First-principles data

When the (110) surface of Co2Pt3 (space group I4/mmm) (7.6 Å film) is calculated with HSE12s, the work function is 4.85 eV. We ran optB86b-vdW on a (100)-oriented surface of NbRu5 (space group Cmmm) (thickness t = 5.7 Å) and found that its work function is 4.92 eV.